DFT results

Bi₃AlIn₄Sb₂ [C2] was studied in r2SCAN meta-GGA, where its average distance from Sb to its 4 nearest neighbors equals 2.811 Å and its average distance from Bi to its 4 nearest neighbors equals 2.888 Å.